In3VO7 in Cmcm was studied in r2SCAN meta-GGA, where its energy above the hull (EAH) equals 66 meV atom⁻¹, its cohesive energy equals 4.91 eV atom⁻¹ and its crystallographic density Dx equals 6.40 g/cm3. Within r2SCAN meta-GGA, EuCrO4 in I41/amd is found to have an average phonon frequency of the Eu atoms of 110 cm-1, an average phonon frequency of the Cr atoms of 430 cm-1 and an average phonon frequency of the O atoms of 403 cm-1. CB electrons in monoclinic HfSi₂O₆ in C2/c was studied in r2SCAN with spin–orbit coupling (remark: The electrons are so heavy that they may hop rather than move in bands, which the calculation assumes), where its S (600 K, doping 1e+18 cm⁻³) equals -811 μV K⁻¹, its S (600 K, doping 1e+19 cm⁻³) equals -613 μV K⁻¹, its S (600 K, doping 1e+20 cm⁻³) equals -414 μV K⁻¹ and its S (600 K, doping 1e+21 cm⁻³) equals -215 μV K⁻¹. Within PBEsol+U, monoclinic Ba₂V₃O₉ in P2₁ is found to have a piezoelectric stress coefficient e33 maximized over crystal orientation of 0.33 C/m², a largest longitudinal piezoelectric modulus d of 10.1 pC/N, a maximum shear piezoelectric coefficient d of 21.1 pC/N, a highest longitudinal piezoelectric coefficient g of 59.4 mV m/N, a (k_t²)_max of 0.6 % and a highest electromechanical coupling k² in the thickness-shear mode of 4.0 %. Within r2SCAN with spin–orbit coupling, p-type transport in orthorhombic Rb₂LiVO₄ in Cmc2₁ (remark: The holes are so heavy that they may hop rather than move in bands, which the calculation assumes) is found to have a max. power factor/τ (T = 300 K) of 12 ×10¹⁰ W/(m K² s), a max. power factor/τ (T = 600 K) of 14 ×10¹⁰ W/(m K² s) and a max. power factor/τ (T = 900 K) of 13 ×10¹⁰ W/(m K² s). monoclinic AgCd₂GaSe₂S₂ in Cm was studied in r2SCAN+rVV10 and r2SCAN, where its Froehlich coupling parameter of the electron polaron equals 0.453, its electron polaron binding energy Ep equals 12 meV, its polaron effective mass m*p (electron) equals 0.15 m₀, its hole Fröhlich coupling constant equals 0.920, its polaron binding energy for holes equals 24 meV and its mean LO phonon frequency ωLO equals 26 meV. Within HSE06 with spin–orbit coupling, CB electrons in rhombohedral Sr₂Zr₇O₁₆ in R3̄ is found to have a S (300 K, doping 1e+18 cm⁻³) of -736 μV K⁻¹, a S (300 K, doping 1e+19 cm⁻³) of -538 μV K⁻¹, a S (300 K, doping 1e+20 cm⁻³) of -340 μV K⁻¹ and a S (300 K, doping 1e+21 cm⁻³) of -144 μV K⁻¹. Within r2SCAN with spin–orbit coupling, CB electrons in monoclinic Ca₄LuO(BO₃)₃ in Cm is found to have a max. power factor/τ (T = 300 K) of 3.3 ×10¹⁰ W/(m K² s), a max. power factor/τ (T = 600 K) of 8.9 ×10¹⁰ W/(m K² s) and a max. power factor/τ (T = 900 K) of 15 ×10¹⁰ W/(m K² s). lacunar spinel GeV₄S₈ was studied in r2SCAN+U and PBEsol+U (remark: signs depend on the cell's orientation), where its e14 coefficient equals -0.15 C/m², its e16 coefficient equals -0.05 C/m², its e21 coefficient equals -0.11 C/m², its e22 coefficient equals 0.03 C/m², its e23 coefficient equals 0.07 C/m² and its e25 coefficient equals -0.16 C/m². P-type transport in triclinic SrY₂Si₃O₁₀ in P1̄ was studied in HSE06 with spin–orbit coupling (remark: The holes are so heavy that they may hop rather than move in bands, which the calculation assumes), where its S (900 K, doping 1e+18 cm⁻³) equals 821 μV K⁻¹, its S (900 K, doping 1e+19 cm⁻³) equals 622 μV K⁻¹, its S (900 K, doping 1e+20 cm⁻³) equals 424 μV K⁻¹ and its S (900 K, doping 1e+21 cm⁻³) equals 228 μV K⁻¹. Within r2SCAN meta-GGA, Ag2CdO4 in I41/amd (at 300 K) is found to have a phonon frequency at 50% of cumulative κ_lat (grain size 100 nm) of 103 cm-1 and a phonon frequency at 90% of cumulative κ_lat (grain size 100 nm) of 235 cm-1. monoclinic Mn₂P₂O₇ in P2₁/c was studied in r2SCAN+U, where its lattice vibrational free energy at 50 K equals 88 meV atom⁻¹, its lattice vibrational free energy at 100 K equals 87 meV atom⁻¹, its lattice vibrational free energy at 200 K equals 78 meV atom⁻¹, its lattice vibrational free energy at 298 K equals 63 meV atom⁻¹, its lattice vibrational free energy at 600 K equals -14 meV atom⁻¹ and its lattice vibrational free energy at 1000 K equals -169 meV atom⁻¹. Within r2SCAN+U, tetragonal CrTiGeO₆ in P4₂nm (remark: has imaginary modes; without LO-TO splitting) is found to have a highest phonon wavenumber at q = 0 (without LO–TO splitting) of 820 cm-1. monoclinic Sr₂CoRuO₆ in C2/m (at 600 K) was studied in r2SCAN+U, where its phonon frequency below which 50% of the heat is carried equals 91 cm-1 and its phonon frequency below which 90% of the heat is carried equals 304 cm-1. Within HSE06 with spin–orbit coupling, electrons in LiNbO3-type MgTiO3 in R3c is found to have a S (900 K, doping 1e+18 cm⁻³) of -874 μV K⁻¹, a S (900 K, doping 1e+19 cm⁻³) of -676 μV K⁻¹, a S (900 K, doping 1e+20 cm⁻³) of -477 μV K⁻¹ and a S (900 K, doping 1e+21 cm⁻³) of -279 μV K⁻¹. Within r2SCAN with spin–orbit coupling, CB electrons in hexagonal ScInO₃ in P6₃/mmc is found to have a max. power factor/τ (T = 300 K) of 2.3 ×10¹⁰ W/(m K² s), a max. power factor/τ (T = 600 K) of 6.5 ×10¹⁰ W/(m K² s) and a max. power factor/τ (T = 900 K) of 12 ×10¹⁰ W/(m K² s).